{"formula": "Mg7Au2In", "sg": "I4/mmm", "case": "Va_Mg[0] (2-fold site), 50-atom supercell, referenced to the pure elements", "xc": "AM05", "remark": "doubtful: it includes the strain energy of another functional's geometry", "formation enthalpy [eV]": 1.2}